Simulation summary

We ran LAK on r2SCAN geometries on an O atom (bonded to 2 Ga and 1 Zn; 3.04 Å from the defect) at interstitial H (charge -1; as H on metal; nearest metals Zn at 1.8 Å, In at 2.0 Å, Ga at 2.8 Å, Ga at 3.1 Å and In at 3.2 Å) in a-InGaZnO4 (remark: such values missed their lab check; a learned potential made the glass; usually not the lowest form at this charge) and found that its ¹⁷O NMR quadrupolar coupling parameter C_Q is 5.41 MHz.